Simulation summary

Ag2ZnBr4 in #111 / BLYP / average electron effective mass 0.29 mₑ
Rb2PdH2 in I4/mmm / rSCAN / average electron effective mass 0.36 mₑ
Cd3SnSe4 in I-42m / r2SCAN+D3(BJ) (remark: doubtful) / average electron effective mass 0.82 mₑ
CsKSSe in #156 / SCAN / average electron effective mass 0.44 mₑ
ZrF4 in #68 / r2SCAN+D3(BJ) (remark: doubtful) / average electron effective mass 3.48 mₑ
BaBi2O4 in #166, sheet, 2-layer slab / r2SCAN+D3(BJ) / average electron effective mass 1.41 mₑ
Sn2Se3 in #62 / r2SCAN meta-GGA (remark: doubtful) / average electron effective mass 0.64 mₑ
KN3 in #166 / optB88-vdW / average electron effective mass 1.26 mₑ
Ca2HgBr6 in #12, sheet, 3-layer slab / r2SCAN+D3(BJ) / average electron effective mass 0.51 mₑ
Sn4PtS5Se5 in #8, sheet, 2-layer slab / r2SCAN+D3(BJ) (remark: doubtful) / average electron effective mass 0.44 mₑ
HgSe in Pnma, sheet, 2 layers / HSE06+D3 / average electron effective mass 0.23 mₑ
PdSiS3 in #12 / TASK / average electron effective mass 0.69 mₑ